DFT-r2SCAN predicts that a vacancy of Si in HfSiO4 in I41/amd (net spin 2 μB at charge 0 and 1 μB at charge -1) (remark: the same atoms are lower as another defect) has a ΔQ (0/-1) of 3.30 amu^½ Å and a maximum displacement of any atom between the q = 0 and q = -1 geometries of 0.49 Å. DD-r2SCAN gives Rh substituting for Ga in IGZO in P2/m (ordered-cation model, N↑ − N↓ equivalent to 2 μB at q = 0 and 1 μB at q = -1) a ΔQ (0/-1) of 3.50 amu^½ Å and a maximum displacement of any atom between the q = 0 and q = -1 geometries of 0.21 Å.